Formula, Symmetry, Theory, Calculated band-gap energy [eV]
monoclinic MnCo2Se6, "C2/m, #12", HISS, 0.00